At the r2SCAN ΔSCF level, a silver–indium defect pair (Ag_Zn–In_Zn) in B4 zinc oxide (charge 0, atom: Ag with 4 O at 2.25 to 2.37 Å, part of the defect) (remark: such values missed their lab check, which had only other elements) shows an Ag 3d XPS chemical shift vs. Ag on the Zn site (q = -1) of 0.49 eV, an initial-state contribution to the Ag 3d core-level shift relative to substitutional Ag on the Zn site in charge state -1 of 0.52 eV and a final-state component of the Ag 3d CLS (vs. Ag_Zn with q = -1) of -0.03 eV.